Simulation summary

r2SCAN meta-GGA predicts that the Sc-Cr-Al compound ScCrAl$_5$ (space group P4/mmm) has a plasma frequency of 3.42 eV, a root-mean-square Fermi velocity of 4.54 ×10⁵ m/s, a resistivity–mean free path product (ρλ) of 21.2 ×10⁻¹⁶ Ω m², a smallest principal plasma frequency of 1.92 eV, a largest principal value of ω$_p$ of 3.96 eV and a resistivity scaling figure of merit ρλ for the best axis of 16.3 ×10⁻¹⁶ Ω m².
r2SCAN meta-GGA predicts that the V-Pt-Ga compound V$_2$Pt$_9$Ga (space group P4/mmm) has a plasma frequency of 3.54 eV, a root-mean-square Fermi velocity of 3.64 ×10⁵ m/s, a resistivity–mean free path product (ρλ) of 15.6 ×10⁻¹⁶ Ω m², a smallest principal plasma frequency of 2.44 eV, a largest principal value of ω$_p$ of 3.98 eV and a resistivity scaling figure of merit ρλ for the best axis of 12.7 ×10⁻¹⁶ Ω m².
r2SCAN meta-GGA predicts that SrPt3O4 (space group Pm-3n) has a plasma frequency of 1.71 eV, a root-mean-square Fermi velocity of 3.39 ×10⁵ m/s and a resistivity–mean free path product (ρλ) of 61.7 ×10⁻¹⁶ Ω m².
r2SCAN meta-GGA predicts that AgCo$_2$Te$_4$ (silver cobalt telluride) (space group Fd-3m) has a plasma frequency of 2.99 eV, a root-mean-square Fermi velocity of 4.95 ×10⁵ m/s and a resistivity–mean free path product (ρλ) of 27.9 ×10⁻¹⁶ Ω m².